{"formula": "ordered Cd0.5Zn0.5S", "sg": "#156", "case": "-3.6% uniaxial strain along [0001]", "xc": "Stillinger-Weber (force field)", "V/N [A^3/atom]": 21.8}